DFT results

- N vacancy in the near-interface region of Si3N4 on polar-face GaN, interface 1, GaN (0001) (Ga face)/amorphous Si3N4, d = 3.7 Å into the Si3N4, site bonded to 3 Si atoms: DFT-HSE06 (remark: one site in one model; the defect moves or rebonds away from this site) net spin moment (charge state -1) 0.00 μB, shortest distance across the vacancy, Si-Si (charge state -1) 2.30 Å
- the reaction Ti(N(CH3)2)2* → Ti(N(CH3)2)* + N(CH3)2* on Si-terminated C54-TiSi2(111): RPBE//rev-vdW-DF2 activation barrier from the adsorbed reactant 0.07 eV